DFT results

tetragonal Ag$_2$GaAlS$_4$ (silver gallium aluminum sulfide) (I$\bar{4}$), neutral vacant Al site (VAl), aluminum-rich environment | r2SCAN | defect formation energy: 5.98 eV
kotoite-type nickel orthoborate, neutral vacant O site (VO), oxygen-rich environment | r2SCAN+U | defect formation energy: 6.46 eV
tetragonal Ag$_3$SiS$_4$ (I$\bar{4}$2m), neutral vacant Ag site (VAg), silver-rich environment | r2SCAN+rVV10 | defect formation energy: 1.16 eV
SnHgAg2SeS3 (No. 1), neutral vacancy on the Se sublattice (V_Se), Se-rich | r2SCAN+rVV10 | defect formation energy: 1.27 eV